Q: What does hybrid DFT (HSE06) give for Rh2CoCu2Al5 (space group Amm2)?
A: The magnetic moment per atom is 0.12 Bohr magnetons per atom.

Q: What does DFT (r2SCAN) give for the (11-20) surface of Co2NiCu (space group R3m) (6.2 Å film)?
A: The magnetic moment per atom is 1.11 Bohr magnetons per atom.

Task: estimate the DFT (r2SCAN) result for AlPtCoIr (space group P4mm).
Answer: magnetic moment per atom 0.65 Bohr magnetons per atom

Q: What does DFT (r2SCAN) give for the (100) face of CoIr2Mn (space group I-4m2) (3.6 Å film)?
A: The magnetic moment per atom is 1.58 Bohr magnetons per atom.

Q: What does r2SCAN+rVV10 give for the (001) face of NiBa2N2 (space group I4/mmm) (12.6 Å film)?
A: The magnetic moment per atom is 0.40 Bohr magnetons per atom.

Task: estimate the WC result for the (100) face of ZnNiPt2 (space group I4/mmm) (7.8 Å film).
Answer: magnetic moment per atom 0.22 Bohr magnetons per atom

Q: What does PBEsol+SOC give for ErAu4 (space group I4/m)?
A: The magnetic moment per atom is 0.49 Bohr magnetons per atom.

Q: What does DFT (r2SCAN) give for the (110) surface of MoO2 (space group Fm-3m) (8.7 Å film) (remark: doubtful: two programs disagree under PBEsol)?
A: The magnetic moment per atom is 0.67 Bohr magnetons per atom.

Q: What does DFT (r2SCAN) give for the (110) surface of Co2NiB (space group I-4) (11.8 Å film) (remark: doubtful: the cells may differ in a second way, such as a distortion that only some of them made, so their differences needn't come from the stated change)?
A: The magnetic moment per atom is 0.86 Bohr magnetons per atom.

Q: What does PBEsol+SOC give for the (110) face of Ni4PdFe (space group C2/m) (6.4 Å film)?
A: The magnetic moment per atom is 0.99 Bohr magnetons per atom.

Task: estimate the AM05 result for the (10-10) face of Rh3MnSc2 (space group P-3m1) (11.5 Å film).
Answer: magnetic moment per atom 0.75 Bohr magnetons per atom

Q: What does DFT (r2SCAN) give for the (11-20) face of Ni3PtFe4 (space group R3m) (6.4 Å film) (remark: doubtful: the cells may differ in a second way, such as a distortion that only some of them made, so their differences needn't come from the stated change)?
A: The magnetic moment per atom is 1.85 Bohr magnetons per atom.

Task: estimate the vdW-DF2 result for NiCoFe2Ge8 (space group Immm).
Answer: magnetic moment per atom 0.10 Bohr magnetons per atom

Task: estimate the DFT-PBEsol result for MnCo2Ni4Pt (space group Fmm2).
Answer: magnetic moment per atom 1.22 Bohr magnetons per atom

Q: What does hybrid DFT (HSE06) give for the (100) face of Ni3CoFe (space group I4mm) (4.9 Å film) (remark: doubtful: the cells may be in different spin or electronic states, so their differences needn't come from the stated change)?
A: The magnetic moment per atom is 1.58 Bohr magnetons per atom.

Task: estimate the DFT-PBEsol result for the (101) surface of CaFe2Si2 (space group I4/mmm) (3.6 Å film).
Answer: magnetic moment per atom 0.65 Bohr magnetons per atom